First-principles data

Ti$_2$AlN in R3m, neutral aluminum interstitial (Al$_{i}$), vs. pure elements, 28 atoms/cell by SevenNet-l3i5 (machine-learned potential) (remark: doubtful: the cell, or its vacuum, may be too small for this result) => defect formation energy 1.31 eV
ordered ZrSe$_{0.25}$S$_{1.75}$ in R3m by GGA-PBEsol => transverse speed of sound in a polycrystal 2.630 km/s, elastic Debye temperature 305.2 K
Zr3Ni2PdAl3 in P-62m by GGA-PBEsol => reflectance at 589 nm 59.74 %, refractive index at 589 nm 3.618, extinction coefficient at 589 nm 3.824, refractive index at 193 nm 1.518, extinction coefficient at 193 nm 1.845
Ba2Sr2Cu in P4/mmm by r2SCAN+SOC => density of states within about 0.4 eV of the Fermi level 1.053 states/eV per atom
Sn$_3$Ge$_8$Si$_3$ in Cm, gallium dopant on a germanium site (Ga$_{Ge}$) (site 5 of 8), 1 out of 16 by r²SCAN => lattice constant a 13.63 Å, lattice constant b 4.072 Å, lattice constant c 12.41 Å, mean distance from the doped site to its 4 nearest neighbours 2.460 Å, change in volume per atom -0.180 %
Zn$_3$S$_2$Te(10$\bar{1}$0) surface in P6$_3$mc, 10.3 Å thick layer by GGA-PBEsol => ionization energy 4.51 eV
Hf$_3$S$_3$Se$_2$Te, neutral tellurium antisite on the sulfur site (Te$_{S}$) in a sheet, 36-site supercell by AM05 (remark: doubtful) => electron affinity 4.99 eV
CaH$_2$F$_4$(010) surface in Fddd, 10.1 Å thick layer by HSE => ionization energy 10.32 eV
c-BN, nickel dopant on a boron site (Ni$_{B}$), 1 out of 27 by r2SCAN0 => theoretical gap between filled and empty levels 3.512 eV, net spin moment of the cell 3 μB, largest spin moment on one atom 1.775 μB
Hf$_2$Zr$_2$Co$_2$In$_5$ in P2/m, neutral zirconium interstitial (Zr$_{i}$), 33-site supercell by SG4 => density of states within about 0.4 eV of the Fermi level 0.568 states/eV per atom
CsH6AsC2Se2 in C2/c, Bi substituting for As, 1 in 4 by HSE => lattice constant a 10.20 Å, lattice constant b 10.36 Å, lattice constant c 9.980 Å, mean distance from the doped site to its 2 nearest neighbours 2.224 Å, change in volume per atom 2.323 %
MgS$_2$C$_2$O$_6$F$_6$ in R$\bar{3}$, two-dimensional crystal, 2 monolayers by SevenNet-l3i5+D3(BJ) (machine-learned potential) => cleavage energy 0.14 J/m2
L12 Pd$_3$Sn in Pm$\bar{3}$m, nickel dopant on a palladium site (Ni$_{Pd}$), x_Ni = 8.33% by r²SCAN => theoretical gap between filled and empty levels 0.000 eV
ilmenite NiTiO$_3$ in R$\bar{3}$, silver dopant on a nickel site (Ag$_{Ni}$), 1 out of 8 by optPBE-vdW (remark: not the ground state; doubtful: it includes the strain energy of another functional's geometry) => substitution energy 2.20 eV
SrMgGaGe2 in I-4m2, (100) surface, 4.3 Å film by rev-vdW-DF2 => density of states within about 0.2 eV of the Fermi level 0.807 states/eV per atom
Ta$_2$NbMo$_3$ in P4/mmm, neutral molybdenum antisite on the tantalum site (Mo$_{Ta}$), 24-site supercell by HSE => density of states within about 0.4 eV of the Fermi level 0.583 states/eV per atom
GeSeS in Pc by rev-vdW-DF2 => theoretical band gap 1.22 eV
Ti$_4$CuSi$_4$ in C2/m, neutral missing silicon atom (V$_{Si}$) (9-fold site), vs. pure elements, 27 atoms/cell by GGA-PBEsol => defect formation energy 3.14 eV
BaAg2BSe4 in I-42m, C substituting for B, 1 in 4 by r²SCAN => substitution energy 2.46 eV
Pt$_2$NiCu$_4$ in C2/m by GGA-PBEsol => theoretical band gap 0.00 eV
Y4C5 in Pbam, Ge substituting for C (site 3 of 3), 1 in 20 by SOGGA => density of states within about 0.4 eV of the Fermi level 0.327 states/eV per atom
BaSrCo$_4$P$_8$ in P4/mmm by SG4 => volume 16.4 Å³/atom
FeCo3Ni8 in P-31m, (10-10) surface, 7.4 Å film by GAM => work function 4.24 eV
YZr$_5$N$_6$(010) surface in C2/m, 9.7 Å thick layer by MS-PBEl => work function 2.43 eV